Si(111), with one H on each top Si atom, then modified (added HCl: 1.7 per nm²), recoil ejection of Cl from the surface, kick along the outward normal to the Cl atom, which has 1 Cl-Si bond to the surface and lies 0.26 Å below the highest atom, 1.15 nm² cell at 0 K
functional: r²SCAN
pre-recoil Cl–Si bond distance between the kicked species and the surface: 2.08 angstrom
initial Bader charge of the Cl recoil atom: -0.75 e